| formula | space group | method | slope of Eg versus pressure [meV/GPa] | calculated dE_g/d ln V [eV] | calculated hydrostatic deformation potential of the lowest direct gap (dE/d ln V) [eV] | bulk modulus of elasticity [GPa] |
|---|---|---|---|---|---|---|
| C10H5FN2 | P-1 | r2SCAN+rVV10 | -171 | 1.99 | 1.99 | 11.7 |
| C10H10Br8N2Sn | P-1 | r2SCAN+rVV10 | 38.3 | -0.52 | -0.70 | 13.6 |
| AgMgScF6 | P-31c | r²SCAN | -34.7 | 1.50 | 1.44 | 43.1 |
| BaV2O5(SeO3) | Pnma | r²SCAN | 2.9 | -0.13 | -0.62 | 44.2 |